DFT results

Within HSE06+D3(BJ), a neutral vacant Te site (site 3 of 9) in trigonal Bi2Sb4Te9 (space group No. 156) (45-atom simulation cell, with respect to the elemental phases) (remark: doubtful: it includes the strain energy of another functional's geometry) is found to have a defect formation enthalpy ΔH_f of 2.15 eV.